First-principles data

* Sn2OF2 (C2/m), +1% biaxial strain in the (001) plane: r2SCAN+rVV10 electron band mass 1.03 mₑ
* HfZrTi2O8 (Pm), +1.6% biaxial strain in the (001) plane: GLLB-SC electron band mass 1.34 mₑ
* strontium magnesium niobate (P-3m1), +1% uniaxial strain along [11-20]: RPBE electron band mass 0.70 mₑ
* RuSbS (P21/c), +1.5% uniaxial strain along [010]: GLLB-SC electron band mass 1.55 mₑ